First-principles data

KCd2P3O10 [P2_1/m] by DFT (r2SCAN) → splitting of the top two valence bands 0.00 eV
LaPmO2Cl2 [P4mm] by DFT (r2SCAN) → splitting of the top two valence bands 0.00 eV
K2HoErTe4 [P2/m] by r²SCAN+rVV10 → splitting of the top two valence bands 0.00 eV
lithium iodide [P6_3mc] by r²SCAN+rVV10 → splitting of the top two valence bands 0.00 eV